Task: estimate the r2SCAN+rVV10//rev-vdW-DF2 result for the reaction Rh(CH2CHCH2)(CO)2(g) + 21/2 H2O2(g) → Rh(s) + 5 CO2(g) + 13 H2O(g) (remark: this method missed its lab check, putting depositions too far uphill).
Answer: electronic contribution to the reaction energy -35.11 eV, reaction free energy at 200 °C with each gas at 1 bar -39.14 eV, reaction free energy at 300 °C with each gas at 1 bar -39.94 eV and reaction free energy at 400 °C with each gas at 1 bar -40.72 eV

Task: estimate the r2SCAN+rVV10//rev-vdW-DF2 result for the reaction RhH(PF3)4(g) + 2 SiH2I2(g) → RhSi(s) + SiI4(g) + 4 PF3(g) + 5/2 H2(g) (remark: this method missed its lab check, putting depositions too far uphill).
Answer: electronic contribution to the reaction energy 0.96 eV, reaction free energy at 200 °C with each gas at 1 bar -2.20 eV, reaction free energy at 300 °C with each gas at 1 bar -2.79 eV and reaction free energy at 400 °C with each gas at 1 bar -3.38 eV

Task: estimate the optB88-vdW//rev-vdW-DF2 result for the reaction 4/3 AlH3(N(CH3)3)(g) + RuCl4(g) → Ru(s) + 4/3 AlCl3(g) + 4/3 N(CH3)3(g) + 2 H2(g) (remark: this method missed its lab check, putting depositions too far uphill).
Answer: electronic contribution to the reaction energy -5.71 eV, reaction free energy at 200 °C with each gas at 1 bar -7.10 eV, reaction free energy at 300 °C with each gas at 1 bar -7.36 eV and reaction free energy at 400 °C with each gas at 1 bar -7.63 eV

Q: What does r2SCAN+rVV10//rev-vdW-DF2 give for the reaction 3/4 NiSi(s) + SiH3Cl(g) → 3/4 NiSi2(s) + 1/4 SiCl4(g) + 3/2 H2(g) (remark: not checked against measurements)?
A: The electronic contribution to the reaction energy is -0.25 eV, the reaction free energy at 200 °C with each gas at 1 bar is -0.59 eV, the reaction free energy at 300 °C with each gas at 1 bar is -0.65 eV and the reaction free energy at 400 °C with each gas at 1 bar is -0.71 eV.

Q: What does r2SCAN+rVV10//rev-vdW-DF2 give for the reaction of gaseous TiBr₄ with 2 SiH₄(g) to give solid TiSi₂, 2 H₂(g) and 4 HBr(g) (remark: this method missed its lab check, putting depositions too far uphill)?
A: The electronic contribution to the reaction energy is 3.13 eV, the reaction free energy at 200 °C with each gas at 1 bar is 1.35 eV, the reaction free energy at 300 °C with each gas at 1 bar is 1.01 eV and the reaction free energy at 400 °C with each gas at 1 bar is 0.66 eV.

Q: What does rev-vdW-DF2 give for the reaction Pt(CH3)2(CO)2(g) + SiH4(g) → PtSi(s) + 2 CO(g) + 2 H2(g) + 2 CH3(g) (remark: this method missed its lab check, putting depositions too far uphill)?
A: The electronic contribution to the reaction energy is 2.63 eV, the reaction free energy at 200 °C with each gas at 1 bar is -0.20 eV, the reaction free energy at 300 °C with each gas at 1 bar is -0.71 eV and the reaction free energy at 400 °C with each gas at 1 bar is -1.22 eV.

Q: What does rev-vdW-DF2 give for the reaction 3 Ir(Me-amd)(CO)2(g) + 10 SiH2I2(g) → Ir3Si5(s) + 5 SiI4(g) + 3 CH3CHNCH3(g) + 3 CH2NH(g) + 6 CO(g) + 17/2 H2(g) (Me-amd: N,N'-dimethylacetamidinate) (remark: this method missed its lab check, putting depositions too far uphill)?
A: The electronic contribution to the reaction energy is 1.05 eV, the reaction free energy at 200 °C with each gas at 1 bar is -6.39 eV, the reaction free energy at 300 °C with each gas at 1 bar is -7.78 eV and the reaction free energy at 400 °C with each gas at 1 bar is -9.18 eV.

Task: estimate the r2SCAN+rVV10//rev-vdW-DF2 result for the reaction 2 Ni(acac)2(g) + SiHCl3(g) + 15 H2(g) → Ni2Si(s) + 10 C2H4(g) + 3 HCl(g) + 8 H2O(g) (acac: acetylacetonate) (remark: this method missed its lab check, putting depositions too far uphill).
Answer: electronic contribution to the reaction energy 2.09 eV, reaction free energy at 200 °C with each gas at 1 bar -0.42 eV, reaction free energy at 300 °C with each gas at 1 bar -1.29 eV and reaction free energy at 400 °C with each gas at 1 bar -2.09 eV

Task: estimate the r2SCAN+rVV10//rev-vdW-DF2 result for the reaction Ir(CH2CHCHCH2)Cp(g) + 47/2 O3(g) → Ir(s) + 9 CO2(g) + 47/2 O2(g) + 11/2 H2O(g) (remark: this method missed its lab check, putting depositions too far uphill).
Answer: electronic contribution to the reaction energy -92.52 eV, reaction free energy at 200 °C with each gas at 1 bar -101.37 eV, reaction free energy at 300 °C with each gas at 1 bar -103.32 eV and reaction free energy at 400 °C with each gas at 1 bar -105.21 eV

Q: What does rev-vdW-DF2 give for the reaction 7 Al(CH3CH(CH2)CH3)3(g) + TiF4(g) → Al3Ti(s) + 4 Al(CH3CH(CH2)CH3)2F(g) + 13 CH3C(CH2)CH3(g) + 13/2 H2(g) (remark: this method missed its lab check, putting depositions too far uphill)?
A: The electronic contribution to the reaction energy is 7.46 eV, the reaction free energy at 200 °C with each gas at 1 bar is -5.47 eV, the reaction free energy at 300 °C with each gas at 1 bar is -7.79 eV and the reaction free energy at 400 °C with each gas at 1 bar is -10.10 eV.

Task: estimate the rev-vdW-DF2 result for the reaction Co(EtCp)2(g) + SiHCl3(g) → CoSi(s) + 2 cyclo[C(CHCH3)CHCHCHCH](g) + 3 HCl(g) (remark: this method missed its lab check, putting depositions too far uphill).
Answer: electronic contribution to the reaction energy 3.04 eV, reaction free energy at 200 °C with each gas at 1 bar 0.64 eV, reaction free energy at 300 °C with each gas at 1 bar 0.20 eV and reaction free energy at 400 °C with each gas at 1 bar -0.24 eV

Q: What does RPBE//rev-vdW-DF2 give for the formation of solid molybdenum from MoBr₄(g) and 4/3 (CH₃)₂NNH₂(g) with evolution of 4/3 CH₃NCH₂(g), 2/3 N₂(g) and 4 HBr(g) (remark: this method missed its lab check, putting depositions too far uphill)?
A: The electronic contribution to the reaction energy is 1.32 eV, the reaction free energy at 200 °C with each gas at 1 bar is -1.64 eV, the reaction free energy at 300 °C with each gas at 1 bar is -2.13 eV and the reaction free energy at 400 °C with each gas at 1 bar is -2.63 eV.

Q: What does RPBE//rev-vdW-DF2 give for the reaction Ru(EtCp)2(g) + [Al(CH3)2Cl]2(g) → RuAl(s) + Al(CH3)Cl2(g) + 2.12 cyclo[C(CHCH3)CHCHCHCH](g) + 7/10 H2(g) + 2.16 CH4(g) (remark: this method missed its lab check, putting depositions too far uphill)?
A: The electronic contribution to the reaction energy is 0.90 eV, the reaction free energy at 200 °C with each gas at 1 bar is -2.16 eV, the reaction free energy at 300 °C with each gas at 1 bar is -2.73 eV and the reaction free energy at 400 °C with each gas at 1 bar is -3.29 eV.

Q: What does r2SCAN+rVV10//rev-vdW-DF2 give for the reaction Ru(Me-amd)2(CO)2(g) + 6 Al(C2H5)3(g) → RuAl6(s) + 2 CH3CHNCH3(g) + 13 C2H4(g) + 6 C2H6(g) + 2 CO(g) + 2 NH3(g) (Me-amd: N,N'-dimethylacetamidinate) (remark: this method missed its lab check, putting depositions too far uphill)?
A: The electronic contribution to the reaction energy is 6.20 eV, the reaction free energy at 200 °C with each gas at 1 bar is -5.99 eV, the reaction free energy at 300 °C with each gas at 1 bar is -8.34 eV and the reaction free energy at 400 °C with each gas at 1 bar is -10.62 eV.

Task: estimate the optB88-vdW//rev-vdW-DF2 result for the reaction 5 Al(C2H5)3(g) + TiBr4(g) → TiAl(s) + 4 Al(C2H5)2Br(g) + 7/2 C2H4(g) + 7/2 C2H6(g) (remark: this method missed its lab check, putting depositions too far uphill).
Answer: electronic contribution to the reaction energy -0.05 eV, reaction free energy at 200 °C with each gas at 1 bar -3.16 eV, reaction free energy at 300 °C with each gas at 1 bar -3.78 eV and reaction free energy at 400 °C with each gas at 1 bar -4.37 eV

Task: estimate the rev-vdW-DF2 result for the reaction WBr5(g) + 3/2 Si3H8(g) → WSi2(s) + 5/2 SiBr2(g) + 6 H2(g) (remark: this method missed its lab check, putting depositions too far uphill).
Answer: electronic contribution to the reaction energy -1.23 eV, reaction free energy at 200 °C with each gas at 1 bar -4.81 eV, reaction free energy at 300 °C with each gas at 1 bar -5.47 eV and reaction free energy at 400 °C with each gas at 1 bar -6.14 eV